{"formula": "Tl2CdGeTe4", "sg": "#121", "xc": "HSE06", "theoretical minimum direct band gap [eV]": 0.97, "theoretical E_g^SOC [eV]": 0.79}
{"formula": "Bi2ZrO5", "sg": "Pnma", "xc": "r²SCANh", "theoretical minimum direct band gap [eV]": 2.49, "theoretical E_g^SOC [eV]": 2.10, "volumetric mass density [g/cm³]": 9.21, "E_hull (compound itself excluded from the hull) [meV atom⁻¹]": 62}
{"formula": "Mg6VO8", "sg": "#225", "xc": "HSE06", "theoretical minimum direct band gap [eV]": 2.95}
{"formula": "CsBr2F", "sg": "P4/mmm", "xc": "HSE06+D3", "theoretical minimum direct band gap [eV]": 3.34, "theoretical E_g^SOC [eV]": 3.15, "volumetric mass density [g/cm³]": 4.03, "E_hull (compound itself excluded from the hull) [meV atom⁻¹]": 13}
{"formula": "Cs3NbCl8", "sg": "#186", "xc": "HSE06", "theoretical minimum direct band gap [eV]": 1.91, "theoretical E_g^SOC [eV]": 1.87}
{"formula": "Ag2MgSiS4", "sg": "#121", "xc": "HSE06", "theoretical minimum direct band gap [eV]": 2.73, "volumetric mass density [g/cm³]": 3.76, "E_hull (compound itself excluded from the hull) [meV atom⁻¹]": 14}
{"formula": "GdLuI6", "sg": "#146", "xc": "HSE06", "theoretical minimum direct band gap [eV]": 3.86}
{"formula": "Sr3GdRhO6", "sg": "#167", "xc": "HSE06", "theoretical minimum direct band gap [eV]": 4.03}